First-principles data

## bare TiN(100) slab, MoCl5 adsorbed on a full inhibitor layer of butylamine (bound by BuNH2 → C4H10N* + ½ H2; 5.6 per nm²), less one molecule per cell,, 1.78 nm² cell
r²SCAN+rVV10 results
shortest distance from the molecule's Mo to an inhibitor's N: 2.32 Å
shortest distance from the molecule's Cl to the surface's Ti: 2.46 Å
height of the precursor's Mo above the undisturbed layer's top heavy atom: -2.8 Å
net Bader charge of the adsorbed molecule: -1.44 e